First-principles data

| crystal | symmetry | case | theory | remark | result | measured |
|---|---|---|---|---|---|---|
| B₂AsSb | R3m | (112̄0) surface, t_film = 3.5 Å | DFT (PBEsol) | - | surface energy 1.04 J/m2 | - |
| strontium cobalt germanide (SrCo₂Ge₂) | I4/mmm | (101) surface, t_film = 11.2 Å | DFT (PBEsol) | - | surface energy 1.45 J/m2 | - |
| C15 V₂Zr | - | Cr-on-vanadium substitution, sublattice concentration 1/16 | DFT (PBE) | - | lattice constant a 7.347 Å; mean distance from the doped site to its 6 nearest neighbours 2.502 Å; change in volume per atom -0.503 % | - |
| 2H-NbSe₂ | - | neutral O interstitial, in the niobium-rich limit, using a cell of 24 atoms | r2SCAN+D3(BJ) | - | formation energy -1.29 eV | - |
| In3NAsSb | P3m1 | (11-20) surface, 8.3 Å film | r2SCAN meta-GGA | doubtful: it includes the strain energy of another functional's geometry | surface energy 0.22 J/m2 | - |
| BiSbTe4 | C2/m | (010) surface, 9.2 Å film | DFT (PBEsol) | - | electron affinity 4.04 eV | - |
| corundum-type In2O3 | R-3c | (0001) surface, 4.9 Å film | DFT (PBEsol) | - | ionization potential 5.79 eV | In2O3 (Ia-3): ionisation energy 8.15 eV |
| silver sulfide (Ag₂S) | P4₃2₁2 | - | DFT-LDA | - | computed band gap 0.00 eV | Ag2S (α): band gap 1.0 eV (approximate) |
| cadmium mercury zinc selenide (CdHg₄ZnSe₆) | Cm | (010) surface, t_film = 19.2 Å | PBE+D3(BJ) | - | computed smallest direct gap 0.514 eV | - |
| fcc Cu | - | Li at a substitutional site, sublattice concentration 1/27 | DFT (PBEsol) | - | density of states within about 0.4 eV of the Fermi level 0.288 states/eV per atom | - |
| InPS₄ | I4̄ | Ge-on-P substitution, sublattice concentration 1/5 | DFT-LDA | - | lattice constant a 5.454 Å; lattice constant c 9.139 Å; mean distance from the doped site to its 4 nearest neighbours 2.203 Å; change in volume per atom 0.320 % | - |
| lutetium gallium aluminum oxide (Lu₂GaAlO₆) | C2/m | - | DFT (PBE) | - | electron effective mass 0.37 m_e | - |
| hafnium tin oxide (HfSnO₄) | P4̄m2 | Ta-on-Sn substitution, sublattice concentration 1/4 | r2SCAN meta-GGA | - | substitution energy -3.46 eV | - |
| Pt-Cu-Al compound PtCuAl₄ | I422 | Pb-on-Al substitution, sublattice concentration 1/16 | DFT (PBE) | - | density of states within about 0.4 eV of the Fermi level 0.370 states/eV per atom | - |
| Al₂PAs | R3m | neutral As vacancy, 28-atom supercell | DFT (PBEsol) | - | mean outward shift of the defect site's first shell of neighbours -0.284 Å; largest shift of a host atom 0.376 Å | - |
| In3Ga2P4As | R3m | - | DFT (PBE) | - | formation energy -0.28 eV/atom | - |